Computed values

## gaseous LuCl2⁺, singlet, cation of: lutetium dichloride
ωB97X-D3(BJ) results
zero point energy (ZPE): 0.057 eV

## gaseous Ti(OiPr)⁺, triplet, cation of: isopropoxotitanium
ωB97X-D3(BJ) results
zero point energy (ZPE): 2.682 eV

## gaseous CuCl(PF3)⁺, doublet, cation of: chloro(trifluorophosphine)copper
ωB97X-D3(BJ) results
zero point energy (ZPE): 0.319 eV
lowest normal-mode frequency (harmonic): 10 cm-1
highest vibrational frequency in the harmonic approximation: 1022 cm-1

## gaseous HfF2(NMe2)⁺, singlet, cation of: (dimethylamido)difluorohafnium
ωB97X-D3(BJ) results
zero point energy (ZPE): 2.360 eV

## gaseous MoSCl⁺, triplet, cation of: chlorosulfidomolybdenum
ωB97X-D3(BJ) results
zero point energy (ZPE): 0.078 eV

## gaseous BH2(NH3)⁺, singlet, cation of: amminedihydridoboron
ωB97X-D3(BJ) results
zero point energy (ZPE): 1.646 eV
lowest normal-mode frequency (harmonic): 45 cm-1
highest vibrational frequency in the harmonic approximation: 3505 cm-1

## gaseous PhNHMe⁺, doublet, cation of: N-methylaniline
ωB97X-D3(BJ) results
zero point energy (ZPE): 4.004 eV

## gaseous ZnEt(SiMe3), name: ethyl(trimethylsilyl)zinc
ωB97X-D3(BJ) results
zero point energy (ZPE): 4.805 eV

## gaseous SnMe2(CF3)⁺, singlet, cation of: dimethyl(trifluoromethyl)tin
ωB97X-D3(BJ) results
zero point energy (ZPE): 2.342 eV

## gaseous RuCp(CO)⁺, singlet, cation of: carbonyl(cyclopentadienyl)ruthenium
ωB97X-D3(BJ) results
zero point energy (ZPE): 2.568 eV

## gaseous InMe(NEt2)⁺, singlet, cation of: (diethylamido)(methyl)indium
ωB97X-D3(BJ) results
zero point energy (ZPE): 4.775 eV

## gaseous TiF4(SMe2)⁺, doublet, in loosely held pieces, cation of: (dimethyl sulfide)tetrafluorotitanium
ωB97X-D3(BJ) results
zero point energy (ZPE): 2.326 eV

## gaseous Zr(NMe2)4⁺, doublet, cation of: tetrakis(dimethylamido)zirconium (TDMAZ)
ωB97X-D3(BJ) results
zero point energy (ZPE): 8.925 eV

## gaseous PI3⁻, doublet, anion of: phosphorus triiodide
ωB97X-D3(BJ) results
zero point energy (ZPE): 0.056 eV

## gaseous Al(NMe2)2⁺, singlet, cation of: bis(dimethylamido)aluminium
ωB97X-D3(BJ) results
zero point energy (ZPE): 4.530 eV

## gaseous NEt3, name: triethylamine
ωB97X-D3(BJ) results
zero point energy (ZPE): 5.648 eV

## gaseous CF3OCH3⁻, doublet, in loosely held pieces, anion of: methyl trifluoromethyl ether
ωB97X-D3(BJ) results
zero point energy (ZPE): 1.275 eV

## gaseous RhBr4⁺, singlet, cation of: rhodium tetrabromide
ωB97X-D3(BJ) results
zero point energy (ZPE): 0.100 eV
lowest normal-mode frequency (harmonic): 54 cm-1
highest vibrational frequency in the harmonic approximation: 346 cm-1

## gaseous P(vinyl)2⁻, singlet, anion of: divinylphosphorus
ωB97X-D3(BJ) results
zero point energy (ZPE): 2.277 eV

## gaseous Hf(EtCp)(NMe2)2, name: bis(dimethylamido)(ethylcyclopentadienyl)hafnium
ωB97X-D3(BJ) results
zero point energy (ZPE): 8.300 eV

## gaseous Ga(PH3)⁺, singlet, cation of: (phosphine)gallium
ωB97X-D3(BJ) results
zero point energy (ZPE): 0.711 eV
lowest normal-mode frequency (harmonic): 180 cm-1
highest vibrational frequency in the harmonic approximation: 2532 cm-1

## gaseous Hf(SMe)4⁻, doublet, anion of: tetrakis(methanethiolato)hafnium
ωB97X-D3(BJ) results
zero point energy (ZPE): 4.210 eV

## gaseous SiMe3I, name: iodotrimethylsilane
ωB97X-D3(BJ) results
zero point energy (ZPE): 3.066 eV

## gaseous hfac, name: the neutral radical of the hexafluoroacetylacetonato ligand
ωB97X-D3(BJ) results
zero point energy (ZPE): 1.749 eV